DFT results

Crystal, Theory, Remark, Result
reaction Al(CH3CH(CH2)CH3)* + H* → Al* + CH3CH(CH3)CH3* on Al-terminated Al3Ti(110), harmonic transition-state theory on r2SCAN+rVV10//rev-vdW-DF2, the same calculation in rev-vdW-DF2 missed its lab check on barriers, "log10 of the forward rate constant in s⁻¹ (200 °C, per site at unit coverages) -5.9; log10 of the forward rate constant in s⁻¹ (300 °C, per site at unit coverages) -2.5; log10 of the forward rate constant in s⁻¹ (400 °C, per site at unit coverages) -0.2; log10 of the backward rate constant in s⁻¹ (300 °C, per site at unit coverages) -2.5"
Langmuir–Hinshelwood reaction between Al(CH3CH(CH2)CH3)2* and ScI3* yielding Al(CH3CH(CH2)CH3)2I* and ScI2* on the Al/Sc-terminated Al3Sc(111) slab, harmonic transition-state theory on RPBE//rev-vdW-DF2, "close to its periodic image, so may depend on the cell's size", "log10 of the forward rate constant in s⁻¹ (200 °C, per site at unit coverages) -3.9; log10 of the forward rate constant in s⁻¹ (300 °C, per site at unit coverages) -1.0; log10 of the forward rate constant in s⁻¹ (400 °C, per site at unit coverages) 1.0"
reaction Al(N(CH3)2)(CH3)2* → Al(N(CH3)2)(CH3)* + CH3* on Mo(321), harmonic transition-state theory on rev-vdW-DF2, this method missed its lab check on barriers, "log10 of the forward rate constant in s⁻¹ (200 °C) 12.7; log10 of the forward rate constant in s⁻¹ (300 °C) 12.8; log10 of the forward rate constant in s⁻¹ (400 °C) 12.9; log10 of the backward rate constant in s⁻¹ (300 °C, per site at unit coverages) 6.0; log10 of the reaction probability per collision from the gas (300 °C) 0.0"
CH2NH* → CH2* + NH* on Ir(111), harmonic transition-state theory on RPBE//rev-vdW-DF2, -, "log10 of the forward rate constant in s⁻¹ (200 °C) -0.6; log10 of the forward rate constant in s⁻¹ (300 °C) 2.0; log10 of the forward rate constant in s⁻¹ (400 °C) 3.8; log10 of the backward rate constant in s⁻¹ (300 °C, per site at unit coverages) 0.4; log10 of the reaction probability per collision from the gas (300 °C) -8.1"
CH2C(CH2)NCHC* decomposition to CH2C(CH2)N* + CHC* on an Ni-terminated δ-Ni2Si(100) slab with axes labelled so that b < a < c, harmonic transition-state theory on rev-vdW-DF2, this method missed its lab check on barriers; the surface itself rearranges, log10 of the forward rate constant in s⁻¹ (200 °C) -0.1; log10 of the forward rate constant in s⁻¹ (300 °C) 2.3; log10 of the forward rate constant in s⁻¹ (400 °C) 4.0
CH2NH2* dissociation to CH2NH* + H* at the (10-15) surface of ruthenium, harmonic transition-state theory on rev-vdW-DF2, this method missed its lab check on barriers, "log10 of the forward rate constant in s⁻¹ (200 °C) 4.2; log10 of the forward rate constant in s⁻¹ (300 °C) 5.7; log10 of the forward rate constant in s⁻¹ (400 °C) 6.9; log10 of the backward rate constant in s⁻¹ (300 °C, per site at unit coverages) 2.1"
CH3CCH2* dissociation to CH2CCH2* + H* at the (0001) surface of cobalt, harmonic transition-state theory on rev-vdW-DF2, this method missed its lab check on barriers, log10 of the forward rate constant in s⁻¹ (200 °C) 8.4; log10 of the forward rate constant in s⁻¹ (300 °C) 9.2; log10 of the forward rate constant in s⁻¹ (400 °C) 9.8
"CH3CH* → CH3* + CH* over the Si-terminated (011) facet of RhSi (MnP-type structure, b < a < c)", harmonic transition-state theory on optB88-vdW//rev-vdW-DF2, the same calculation in rev-vdW-DF2 missed its lab check on barriers, "log10 of the forward rate constant in s⁻¹ (200 °C) -8.2; log10 of the forward rate constant in s⁻¹ (300 °C) -4.5; log10 of the forward rate constant in s⁻¹ (400 °C) -1.8; log10 of the backward rate constant in s⁻¹ (300 °C, per site at unit coverages) -2.6"
CHCHCHCO* → CHCHCH* + CO* on Rh(211), harmonic transition-state theory on RPBE//rev-vdW-DF2, -, "log10 of the forward rate constant in s⁻¹ (200 °C) 13.0; log10 of the forward rate constant in s⁻¹ (300 °C) 13.1; log10 of the forward rate constant in s⁻¹ (400 °C) 13.1; log10 of the backward rate constant in s⁻¹ (300 °C, per site at unit coverages) 2.7"
the reaction ZnCl2* → ZnCl* + Cl* on Cu(111), harmonic transition-state theory on r2SCAN+rVV10//rev-vdW-DF2, the same calculation in rev-vdW-DF2 missed its lab check on barriers; the saddle is mainly another motion than the bond's breaking, "log10 of the forward rate constant in s⁻¹ (200 °C) 11.8; log10 of the forward rate constant in s⁻¹ (300 °C) 11.9; log10 of the forward rate constant in s⁻¹ (400 °C) 12.0; log10 of the backward rate constant in s⁻¹ (300 °C, per site at unit coverages) 9.0; log10 of the reaction probability per collision from the gas (300 °C) 0.0"
"surface reaction C2H4_ads → CH2CH_ads + H_ads on RhAl(110), Al/Rh termination", harmonic transition-state theory on RPBE//rev-vdW-DF2, -, "log10 of the forward rate constant in s⁻¹ (200 °C) 4.7; log10 of the forward rate constant in s⁻¹ (300 °C) 6.1; log10 of the forward rate constant in s⁻¹ (400 °C) 7.0; log10 of the backward rate constant in s⁻¹ (300 °C, per site at unit coverages) 9.0; log10 of the reaction probability per collision from the gas (300 °C) -6.6"
surface reaction Ti(NH2)F4(ads) → Ti(HF)(NH)F3(ads) on TiN(100) with N/Ti termination, harmonic transition-state theory on RPBE//rev-vdW-DF2, "no saddle, and the path may rise further", log10 of the forward rate constant in s⁻¹ (200 °C) -3.5; log10 of the forward rate constant in s⁻¹ (300 °C) -0.7; log10 of the forward rate constant in s⁻¹ (400 °C) 1.3; log10 of the backward rate constant in s⁻¹ (300 °C) 12.8